{"formula": "(11-20) CuMgS2 surface", "sg": "P3m1", "case": "7.6 Å thin film", "xc": "GGA-PBEsol", "calculated band gap E_g [eV]": 0.00}
{"formula": "BaZnCl4", "sg": "Pbcn", "case": "(001) surface, 10.2 Å film", "xc": "vdW-DF2", "ionization potential (IP) [eV]": 8.09}
{"formula": "Pd3Ag2Hg2", "sg": "C2/c", "xc": "GGA-PBEsol", "volume [Å³/atom]": 16.6}
{"formula": "(100) HgAg2SI2 surface", "sg": "Cmc21", "case": "20.3 Å thin film", "xc": "sX-LDA", "electron affinity (EA) [eV]": 4.52}
{"formula": "BiGaSe3", "sg": "P21/m", "case": "(010) surface, 11.7 Å film", "xc": "r2SCAN meta-GGA", "ionization potential (IP) [eV]": 5.72}
{"formula": "Ge4P5N3", "sg": "R3", "xc": "SCAN", "remark": "doubtful: it includes the strain energy of another functional's geometry", "enthalpy of mixing ΔH_mix from the Pa-3 end members GeN2 and GeP2 [meV/atom]": 157.8}
{"formula": "Rh2O3", "sg": "Pbcn", "case": "(100) surface, 7.2 Å film", "xc": "r2SCAN meta-GGA", "electron affinity (EA) [eV]": 4.15}
{"formula": "Mo2SeTe3", "sg": "C2/m", "case": "sheet, 1 layer", "xc": "HSE06 hybrid DFT", "calculated band gap E_g [eV]": 1.59}